## AgGa$_{2}$PSe$_{2}$ in I$\bar{4}$m2, +0.5% equibiaxial strain in (001)
HSE results
calculated band gap: 1.29 eV